At the DFT (r2SCAN) level, the 197Au Mössbauer spectrum of NbAuAl (I4mm) shows a quadrupole splitting (QS) at the Au site of -0.82 mm/s, an electric field gradient Vzz at Au of -7.75 ×10²¹ V/m² and a ηQ(Au) of 0.00.

At the DFT (r2SCAN) level, the 193Ir Mössbauer spectrum of La7Rh4Ir (Cm) shows a quadrupole splitting (QS) at the Ir site of 0.62 mm/s, an electric field gradient Vzz at Ir of 3.80 ×10²¹ V/m² and a ηQ(Ir) of 0.56.